DFT results

compound & space group & case & method & remark & result \\
\hline
Sc2ZrIn & I4/mmm & (100) surface, 8.8 Å film & MACE-MPA-0 (machine-learned potential) & - & γ$_{surf}$ 1.3 J m-2 \\
Sr2Ga2Ge & C2/m & neutral Kr interstitial, 30-atom cell, from the pure elements & TM & doubtful: it includes the strain energy of another functional's geometry & defect formation enthalpy ΔH$_{f}$ 3.0 eV \\
Mo5Se8Te2 & - & Sc substituting for Mo (site 4 of 5) in a sheet, 10% Sc & r2SCAN+rVV10 & doubtful & total magnetic moment per cell 0.345 μ_B; maximum local spin moment 0.544 μ_B \\
Sc$_{3}$NiZn$_{2}$ (010) surface & Cmmm & thickness t = 20.6 Å & HSE06 hybrid DFT & - & near-Fermi-level density of states (DOS, window half-width ≈ 0.2 eV) 0.535 states/eV per atom \\
AuAgCuIn & P3m1 & (11-20) surface, 7.5 Å film & HSE06 hybrid DFT & doubtful: it includes the strain energy of another functional's geometry & γ$_{surf}$ 0.6 J m-2 \\
Ag$_{3}$AuAl$_{2}$ & Amm2 & - & WC & doubtful: it includes the strain energy of another functional's geometry & formation energy -0.2 eV atom⁻¹ \\
La2NiAl4Ge2 & I4/mmm & - & r2SCAN meta-GGA & - & lattice parameter a 4.264 Å; lattice parameter c 19.97 Å \\
VNi$_{3}$Se$_{4}$ & P$\bar{4}$3m & - & OFR2 & - & near-Fermi-level density of states (DOS, window half-width ≈ 0.4 eV) 0.880 states/eV per atom \\
Hf$_{2}$PdH$_{2}$ (101) surface & I4/mmm & thickness t = 9.2 Å & r2SCAN+SOC & doubtful: it includes the strain energy of another functional's geometry & γ$_{surf}$ 2.0 J m-2 \\
PtIn2 & Fm-3m & - & BLYP & - & near-Fermi-level density of states (DOS, window half-width ≈ 0.4 eV) 0.431 states/eV per atom \\
MgCdZnSe$_{3}$ (10$\bar{1}$0) surface & P6$_{3}$mc & thickness t = 3.6 Å & MACE-MPA-0 (machine-learned potential) & - & γ$_{surf}$ 0.2 J m-2 \\
Co3Ni5 & P2/m & - & GGA-PBEsol & - & formation energy 0.0 eV atom⁻¹ \\
Nb$_{3}$Ru$_{4}$Al (110) surface & P4/mmm & thickness t = 10.8 Å & r2SCAN+SOC & - & near-Fermi-level density of states (DOS, window half-width ≈ 0.2 eV) 0.633 states/eV per atom \\
HgPbO$_{3}$ (11$\bar{2}$0) surface & R$\bar{3}$ & thickness t = 8.7 Å & SCAN & - & EA 6.5 eV \\
Y$_{2}$Au$_{2}$Zn$_{2}$Hg & C2/m & - & HSE12 & - & cell volume per atom 21 Å³ per atom \\
Ta$_{2}$NbMo$_{3}$ & P4/mmm & - & r2SCAN meta-GGA & - & near-Fermi-level density of states (DOS, window half-width ≈ 0.2 eV) 0.654 states/eV per atom \\